{"formula": "clean diamond(001)-2×1", "case": "neutral N atom on C's site, 1.01 nm² cell", "xc": "r2SCAN+rVV10", "remark": "a carrier lies partly on the slab's underside; the reference's carrier lies at the surface, so it depends on that one's depth", "Bader partial charge on nitrogen in the outermost atomic layer [e]": -0.88, "sixth-layer N Bader charge [e]": -0.89}